DFT results

## Cu2SnTe3 in No. 9
DFT-r2SCAN results
mean distance from the Te site to its 4 nearest neighbours: 2.660 Å

## MoReC2Te2 in No. 10
DFT (LDA) results
mean distance from the Te site to its 4 nearest neighbours: 2.738 Å